DFT results

Within rev-vdW-DF2, Ni(dmap) adsorbed on Ni/Si-terminated NiSi(111) precovered with 13.0 Si per nm² (1.54 nm² cell, dmap: 1-dimethylamino-2-propoxide) (remark: the surface itself rearranges; the search may have missed a lower arrangement of the layer) is found to have a d_min(Ni–Si), adsorbate Ni to surface Si of 2.22 Å, a d_min(O–Si), adsorbate O to surface Si of 1.68 Å, a longest carbon-carbon bond length in the adsorbate of 1.53 Å, a C-O bond length of the adsorbed species of 1.43 Å, a Ni-N bond length of the adsorbed species of 2.10 Å and a longest C-N bond length in the adsorbate of 1.49 Å.
Within rev-vdW-DF2, NiCp(NO) adsorbed on Si-terminated NiSi2(111) precovered with 5.2 CH3 per nm² (lateral cell area: 1.15 nm²) is found to have a d_min(Ni–Si), adsorbate Ni to surface Si of 2.26 Å, a d_min(N–Si), adsorbate N to surface Si of 1.85 Å, a d_min(N–Ni), adsorbate N to surface Ni of 1.99 Å, a d_min(O–Si), adsorbate O to surface Si of 1.75 Å, a longest Ni-C bond length in the adsorbate of 2.19 Å and a longest carbon-carbon bond length in the adsorbate of 1.44 Å.